Computed values

[DFT-r2SCAN] Rb₂Au₃Pb [Pmma]: phonon-limited resistivity at 300 K = 100.7 μΩ cm
[DFT-PBEsol] ZrNbN (210) surface [P4/nmm]: surface energy = 2.31 J/m²
[Boltzmann equation in r²SCAN, with Mn's mass set to 200.6] MnGa2S4 [I-4], temperature: 300, mass of: Mn, mass: 200.6: mean width of the phonons, as a share of their frequency, at 300 K by the Boltzmann equation in r2SCAN, with one element's mass changed = 0.87 %, share of the lattice thermal conductivity that is tunnelling between modes at 300 K by the Boltzmann equation in r2SCAN, with one element's mass changed = 0.64 %, share of the heat-carrying phonons' scattering that is by four-phonon collisions at 300 K by the Boltzmann equation in r2SCAN, with one element's mass changed = 9.3 %, free path beyond which half of the heat is carried at 300 K by the Boltzmann equation in r2SCAN, with one element's mass changed = 145.3 nm
[r²SCAN+rVV10] Al₂Se [P-3m1]: volume = 19.3 Å³ per atom
[derived from AMSET without the carriers' screening of phonons (r²SCAN's bands fitted to HSE06's, with spin-orbit coupling), and from the phonons' Boltzmann equation (r²SCAN+rVV10)] BeSiSb₂ [I-42d]: peak figure of merit with holes at 600 K for the lattice scaled from 300 K = 0.095
[DFT-r2SCAN] LuMn2O5 [Pbam]: bulk modulus = 184 GPa
[r²SCANh] ferroelectric LiTaO3 [R3c] (remark: without LO-TO splitting): highest zone-center phonon = 932 cm⁻¹
[r²SCAN+rVV10] Ho₂Be₂GeO₇ [P-42₁m]: density = 6.92 g/cm³, energy above competing phases = -10 meV/atom
[DFT-HSE06] Cu2HgSnSeS3 [Cm]: computed band gap = 0.71 eV
[DFT-r2SCAN] SrLaCd [I4/mmm]: formation energy = -0.19 eV per atom
[DFT-r2SCAN] TiSe₅ [Cmcm]: mean absorption of a small sphere in water from 400 to 700 nm = 14.9 μm² per μm³
[r²SCAN+rVV10] wolframite indium orthoniobate (11-1) surface: surface energy = 1.20 J/m²
[DFT-r2SCAN] NiIrSi [F-43m]: phonon-limited resistivity at 300 K = 4.3 μΩ cm
[DFT-r2SCAN] Pd₃Cu₁₃ [Amm2]: bulk modulus = 167 GPa
[DFT-r2SCAN] ScGaO₃ [P6₃cm]: lattice thermal conductivity along a at 300 K by the Boltzmann equation in r2SCAN = 12.85 W/(m K), lattice thermal conductivity along b at 300 K by the Boltzmann equation in r2SCAN = 12.85 W/(m K), lattice thermal conductivity along c at 300 K by the Boltzmann equation in r2SCAN = 13.40 W/(m K), free path beyond which half of the heat is carried at 300 K by the Boltzmann equation in r2SCAN = 58.4 nm, mean lattice thermal conductivity with one isotope of each element at 300 K by the Boltzmann equation in r2SCAN = 13.28 W/(m K), share of the heat-carrying phonons' scattering that is by four-phonon collisions at 300 K by the Boltzmann equation in r2SCAN = 3.3 %
[r²SCAN+rVV10] RbAuSe [Cmcm]: formation energy = -0.82 eV per atom